Q: What does HSE06 give for ordered Si0.5Ge0.4Sn0.1 (space group #44) (at 4 GPa)?
A: The calculated lowest direct bandgap is 0.587 eV.